{"formula": "Pd5In2Al", "sg": "Pbam, No. 55", "xc": "r²SCAN", "interband ε2 at 0.5 eV": 88, "interband ε2 at 0.75 eV": 91, "interband ε2 at 1 eV": 47, "interband ε2 at 1.25 eV": 31, "interband ε2 at 1.5 eV": 19, "interband ε2 at 2 eV": 12}
{"formula": "CaSbTe2", "sg": "P4/mmm, No. 123", "xc": "r²SCAN+rVV10", "V/N [Å^3/atom]": 31.6}
{"formula": "La4SnBi2", "sg": "I-42d", "xc": "r²SCAN+rVV10", "La 5d partial density of states at the Fermi level per eV per La atom": 1.08, "La 4f partial density of states at the Fermi level per eV per La atom": 0.10, "Sn 5s partial density of states at the Fermi level per eV per Sn atom": 0.008, "Sn 5p partial density of states at the Fermi level per eV per Sn atom": 0.17, "Bi 6s partial density of states at the Fermi level per eV per Bi atom": 0.009, "Bi 6p partial density of states at the Fermi level per eV per Bi atom": 0.13}
{"formula": "Pd3Sb", "sg": "Pmmn, No. 59", "xc": "r²SCAN", "small-sphere absorption in water over the 400–700 nm range [μm²/μm³]": 21, "small-sphere absorption in water over the 700–1350 nm range [μm²/μm³]": 6.0}